At the r²SCAN level, a Ge–P defect pair (Ge_Si–P_Si) in β-silicon nitride (charge state -1) shows a Bader charge of N (one atom 0.9 Å from the defect's centre) of -1.99 e, a Bader charge of N (one atom 1.9 Å from the defect's centre) of -2.25 e, a Bader charge of N (mean over 2 atoms 2.5 Å from the defect's centre) of -2.23 e, a Bader charge of N (one atom 2.6 Å from the defect's centre) of -2.13 e, a Bader charge of Si (mean over 2 atoms 2.6 Å from the defect's centre) of 3.11 e and a Bader charge of N (one atom 3.0 Å from the defect's centre) of -2.09 e.
At the r2SCAN on r2SCAN+rVV10 geometries level, an N atom (in a molecule with no bond to the surface; bonded to 2 C and Mo; one of 4 alike) of intact adsorbed Mo(NMe2)4 on amorphous SiO2 bearing 4.1 OH groups per square nanometer (coverage = 0.69/nm2) (remark: one small patch, and a learned potential made the glass; the surface is metastable, as it has a lower form; at best metastable, as a reacted form is lower) shows a Bader charge of N (ground state) of -1.17 e, a Bader charge of N (with the core hole, counting its charge) of -1.15 e, an adsorbate's gain of Bader electrons with the core hole (which overstates the charge transfer) of 0.07 and a range of the initial-state N 1s shifts over the like atoms (highest less lowest) of 0.10 eV.